[r2SCAN+rVV10 on rescaled PBEsol geometries] Mo (No. 229), kink in the [001]-oriented step on the (110) surface, from the unreconstructed (14 7 1̄) vicinal surface, kink spacing 10.9 Å, terrace width 6.6 Å (remark: this method missed its lab check; not converged with the slab's thickness or the k-mesh; negative in at least one functional, perhaps from numerical error or the kinks' interaction): kink energy = -29 meV
[RPBE on rescaled PBEsol geometries] Rh (No. 225), kink on the close-packed B-type step (triangular microfacet) on the (111) surface, from the unreconstructed (9 11 5) vicinal surface, kink spacing 6.7 Å, terrace width 7.7 Å (remark: the same calculation in r2SCAN+rVV10 missed its lab check): kink energy = 238 meV, estimated mean kink–kink distance for noninteracting thermal kinks at T = 25 °C = 1400 nm, estimated mean kink–kink distance for noninteracting thermal kinks at T = 200 °C = 46 nm, estimated mean kink–kink distance for noninteracting thermal kinks at T = 400 °C = 8.4 nm